First-principles data

Ir2O8RuW (No. 65), -1% biaxial strain in the (100) plane by DFT-PBE -> density of states within about 0.4 eV of the Fermi level 0.398 states/eV per atom, energy relative to the unstrained cell 4.533 meV/atom, mean in-plane stress, positive in tension -6.152 GPa